- hexagonal La2O3 (P-3m1), N on O's site next to N on O's site, in its lowest form at each charge: DFT-HSE06 (remark: not checked against measurements) ΔV_rel (q = +3, EF = EV) 15.4 Å^3, relaxation volume (charge state +3, electron reservoir at the CBM) 17.9 Å^3
- CaRhSn2 (Cmcm), r2SCAN-optimized geometry with lattice parameters a < c < b: LAK + Boltzmann transport with a constant mean free path (remark: not checked against measurements) transverse Lorentz-force magnetoresistance Δρ/ρ (mean over three axes, B × MFP = 100 T nm) 2.0 %, transverse Lorentz-force magnetoresistance Δρ/ρ (mean over three axes, B × MFP = 1000 T nm) 37 %, longitudinal Lorentz-force magnetoresistance Δρ/ρ0 (three-axis mean, B × mean free path = 100 T nm) 0.66 %, longitudinal Lorentz-force magnetoresistance Δρ/ρ0 (three-axis mean, B × mean free path = 1000 T nm) 12 %
- amorphous In-Ga-Zn-O (In:Ga:Zn = 5:1:3), O atom (bonded to 1 In and 2 Ga; 2.90 Å from the defect) at an O vacancy holding one H (charge +1; as H on metal; the missing O was bonded to 2 In, 1 Ga and 1 Zn; nearest metals Ga at 2.0 Å, In at 2.3 Å, In at 2.5 Å, Zn at 2.5 Å and In at 3.4 Å): DFT-r2SCAN (remark: such values missed their lab check; a learned potential made the glass) ¹⁷O quadrupole coupling constant (C_Q) 5.50 MHz, EFG tensor asymmetry 0.57
- clean Si(100)-p(2×2) surface with asymmetric dimers, surface Si atom (bonded to 3 Si, and to Cl of the adsorbate; 0.3 Å below the adsorbate-free surface's top heavy atom; one of 2 alike) beside intact adsorbed SOCl2, surface concentration Γ = 0.85 nm⁻²: r2SCAN on r2SCAN+rVV10 geometries (remark: at best metastable, as a reacted form is lower; a bond of the surface opens) Bader effective charge of silicon in the ground state 0.35 e, net Bader charge of the core-ionized silicon atom, core-hole charge included -0.60 e
- MoCp2 adsorbed on Si-terminated Mo3Si(110): rev-vdW-DF2 net QTAIM charge on the adsorbate -0.47 e, work function shift on adsorption at 1 adsorbate per 2.03 nm² -0.70 eV, largest harmonic frequency of the adsorbed species 3149 1/cm
- the gas-phase oxidative addition Ru(CO)4 + H2O → RuH(OH)(CO)4: r2SCAN-D4//ωB97X-D3(BJ) (remark: the same calculation in ωB97M-V missed its lab check on activation energies) ΔH‡(298 K) relative to separated reactants on the singlet surface 63.9 kJ/mol
- breakdown of Ru(CH2CHCHCH2)(CO)3 already adsorbed on ruthenium (0001) into Ru(CO)3* and CH2CHCHCH2*: harmonic transition-state theory on optB88-vdW//rev-vdW-DF2 (remark: the same calculation in rev-vdW-DF2 missed its lab check on barriers) log10 of the forward rate constant in s⁻¹ at 200 °C 10.3, log10 of the forward rate constant in s⁻¹ at 300 °C 10.8, log10 of the forward rate constant in s⁻¹ at 400 °C 11.2, base-10 logarithm of the per-site reverse rate constant in s⁻¹ at 300 °C and unit coverages 9.8, log10 of the reactive sticking coefficient at 300 °C 0.0
- bare Co(0001) surface, surface Co atom (bonded to 9 Co, and to 2 C of the adsorbate; 0.1 Å above the adsorbate-free surface's top heavy atom) beside intact adsorbed aniline, surface concentration Γ = 1.19 nm⁻²: RPBE ΔSCF on r2SCAN+rVV10 geometries (remark: its lab check passed, but had no case like this; its calibration, in a metal, may not carry over; about the mean of a spin-split line) Co 2p3/2 binding energy (referenced to the Fermi level, calibrated to one measured line) 778.17 eV